Calculated properties

- MgZnSi2N4 (Pc, #7), neutral point defect v_Si (site 1 of 2), 32-atom cell: DFT (PBEsol) computed widest gap near the Fermi level 2.621 eV, computed gap between filled and empty levels 0.000 eV
- ordered Ga0.5Al0.5N (P4/mmm, #123), (110)-oriented surface, 14.5 Å film: DFT (LDA) ionization potential 4.67 eV